Computed values

* Cs2Sc2ZrSe6 (C2/m): r²SCAN+rVV10 energy above hull 0.0 meV/atom, cohesive energy 4.75 eV/atom, density 4.56 g/cm³
* Y3AsS2 (Immm, no. 71): r²SCAN energy of formation -2.14 eV per atom
* LaPd7Zn5 (Imm2): r²SCAN resistivity times mean free path along worst axis 20.3 ×10⁻¹⁶ Ω m²
* Re4Si7 (Cm, no. 8): r²SCAN mean Bader basin volume (Re) 17.5 Å³, mean Bader basin volume (Si) 11.5 Å³
* C13H10AgF3N4O3S (P-1, no. 2): r²SCAN+rVV10 mean Bader basin volume (F) 15.2 Å³
* Sr3MgCu3 (Cmcm): r²SCAN nearest neighbours (Cu–Cu) 2.55 Å, nearest neighbours (Mg–Cu) 2.83 Å, nearest neighbours (Sr–Cu) 3.07 Å
* SrRhPtSn2 (P4/nmm, no. 129): r²SCAN plasma frequency 3.89 eV, rms Fermi velocity 5.95 ×10⁵ m/s, resistivity times mean free path 20.2 ×10⁻¹⁶ Ω m², lowest plasma frequency 2.95 eV, highest plasma frequency 4.29 eV, resistivity times mean free path along best axis 16.2 ×10⁻¹⁶ Ω m²
* Na3B3O4(OH)4 (Cc): r²SCAN elastic constant (C44) 19.7 GPa, elastic constant (C55) 31.2 GPa, elastic constant (C66) 21.0 GPa, elastic constant (C15) 10.7 GPa, elastic constant (C25) -5.9 GPa, elastic constant (C35) -1.8 GPa
* V2Ni3Rh3 (Pmmm, no. 47): r²SCAN magnetisation 0.066 T, spin polarisation at Fermi level -77 %
* Hf2Ru5B2Sb (P4/mbm, no. 127): r²SCAN colour CIELAB (L*) 75, colour CIELAB (a*) 0.00, colour CIELAB (b*) -2, colour CIELAB (C*) 2
* Sr2Ga3Al4Ge (P-4m2, no. 115): r²SCAN plasma frequency 4.92 eV, rms Fermi velocity 9.46 ×10⁵ m/s, resistivity times mean free path 21.3 ×10⁻¹⁶ Ω m², lowest plasma frequency 1.68 eV, highest plasma frequency 5.91 eV, resistivity times mean free path along best axis 15.2 ×10⁻¹⁶ Ω m²
* Sc2SiO5 (I41/amd): r²SCAN mean electron mass 0.83 electron masses
* Bi5O7I (C2/m, no. 12): r²SCAN+rVV10 shifted to the HSE06 gap onset of direct absorption at 1 per μm 3.91 eV, calculated onset above band gap 0.12 eV, onset of direct absorption at 10 per μm 4.03 eV, direct absorption at 589 nm 0.00 per μm, efficiency of an ideal solar cell 0.5 μm thick by direct absorption 0.1 %
* NaLi2AsS4 (I-42m, no. 121): r²SCAN electrons per atom (filled shells, As 4s) 1.4, band centre from the valence band top (filled shells, As 4s) -12.53 eV, electrons per atom (filled shells, As 4p) 2.7, electrons per atom (filled shells, S 3p) 4.8, band centre from the valence band top (filled shells, S 3p) -1.64 eV
* K3EuSb2O6 (P-3m1, no. 164): r²SCAN electron density of states mass 5.2 m_e, effective density of conduction states at 300 K 3e+20 per cm³, distance to the next conduction band of its spin 2.56 eV, distance to the conduction bottom of the other spin 2.62 eV, hole mass 4.1 m_e, hole density of states mass 6.0 m_e
* RbKFe2Cl6 (C2/c, no. 15): r²SCAN+U+rVV10 net moment 0.00 μB per atom